compound, symmetry, functional, remark, mean distance from the Nb site to its 6 nearest neighbours [Å]
NbWCrN3, "P3m1, trigonal", DFT-r2SCAN, not the ground state; doubtful, 2.218
Nb2Mo2Se7Te, "Pm, monoclinic", PBE+D3(BJ), -, 2.633